ScHfAu4 (P4/mmm), spin-orbit: if heavy by Ziman's formula (on r2SCAN's electron-phonon coupling, with PBEsol's spin-orbit correction) → rise of the phonon-limited resistivity with temperature at 300 K in r2SCAN, with any correction for spin-orbit coupling 0.345 % per K
K7Sr2Te3 (P-3m1), spin-orbit: if heavy by Ziman's formula (on r2SCAN's electron-phonon coupling, with PBEsol's spin-orbit correction) → rise of the phonon-limited resistivity with temperature at 300 K in r2SCAN, with any correction for spin-orbit coupling 0.337 % per K
Pd2AgAu2 (Cmmm), spin-orbit: if heavy by Ziman's formula (on r2SCAN's electron-phonon coupling, with PBEsol's spin-orbit correction) → rise of the phonon-limited resistivity with temperature at 300 K in r2SCAN, with any correction for spin-orbit coupling 0.350 % per K
ScHf2ZrOs4 (I4/mmm), spin-orbit: if heavy by Ziman's formula (on r2SCAN's electron-phonon coupling, with PBEsol's spin-orbit correction) → rise of the phonon-limited resistivity with temperature at 300 K in r2SCAN, with any correction for spin-orbit coupling 0.362 % per K
LiPt4Te4 (R-3m), spin-orbit: if heavy by Ziman's formula (on r2SCAN's electron-phonon coupling, with PBEsol's spin-orbit correction) → rise of the phonon-limited resistivity with temperature at 300 K in r2SCAN, with any correction for spin-orbit coupling 0.350 % per K
ScTe2 (Immm), spin-orbit: if heavy by Ziman's formula (on r2SCAN's electron-phonon coupling, with PBEsol's spin-orbit correction) → rise of the phonon-limited resistivity with temperature at 300 K in r2SCAN, with any correction for spin-orbit coupling 0.351 % per K
Pt2SbTe2 (P6_3/mmc), spin-orbit: if heavy by Ziman's formula (on r2SCAN's electron-phonon coupling, with PBEsol's spin-orbit correction) → rise of the phonon-limited resistivity with temperature at 300 K in r2SCAN, with any correction for spin-orbit coupling 0.348 % per K
Pt4Te3Se (R3m), spin-orbit: if heavy by Ziman's formula (on r2SCAN's electron-phonon coupling, with PBEsol's spin-orbit correction) → rise of the phonon-limited resistivity with temperature at 300 K in r2SCAN, with any correction for spin-orbit coupling 0.348 % per K
Hf4B4BiS (P-6m2), spin-orbit: if heavy by Ziman's formula (on r2SCAN's electron-phonon coupling, with PBEsol's spin-orbit correction) → rise of the phonon-limited resistivity with temperature at 300 K in r2SCAN, with any correction for spin-orbit coupling 0.382 % per K
ScHfB4 (Pmma), spin-orbit: if heavy by Ziman's formula (on r2SCAN's electron-phonon coupling, with PBEsol's spin-orbit correction) → rise of the phonon-limited resistivity with temperature at 300 K in r2SCAN, with any correction for spin-orbit coupling 0.542 % per K
Hf2InC MAX phase (P6_3/mmc), spin-orbit: if heavy by Ziman's formula (on r2SCAN's electron-phonon coupling, with PBEsol's spin-orbit correction) → rise of the phonon-limited resistivity with temperature at 300 K in r2SCAN, with any correction for spin-orbit coupling 0.385 % per K
Ni2PdSn4 (R-3m), spin-orbit: if heavy by Ziman's formula (on r2SCAN's electron-phonon coupling, with PBEsol's spin-orbit correction) → rise of the phonon-limited resistivity with temperature at 300 K in r2SCAN, with any correction for spin-orbit coupling 0.352 % per K